DFT results

## GaN, scandium–fluorine complex (Sc$_{Ga}$–F$_{i}$), charge 0, spin 1/2, about Cs symmetry, nucleus: Ga with 4 N at 1.95 Å, 1.95 Å from the atom with the most spin, mean of 2 alike
r²SCAN on HSE06 geometries results
remark: this charge is never the stable one; the isotropic part lacks core polarization; in a test radical the isotropic part was over 25% off the all-electron value
isotropic hyperfine parameter a(⁶⁹Ga): -76.5 MHz
b(⁶⁹Ga) (axial hf term, A∥ = a + 2b): -2.36 MHz